Simulation summary

2H-AlP by r2SCAN (remark: doubtful: it includes the strain energy of another functional's geometry) => E_form -0.74 eV atom⁻¹ [experiment: AlP (F-43m): formation enthalpy -164.5 kJ/mol (298 K, relative to white phosphorus)]
K2PtCl6-type Rb2TiCl6 by r2SCAN => E_form -2.11 eV atom⁻¹ [experiment: formation enthalpy -1767 kJ/mol]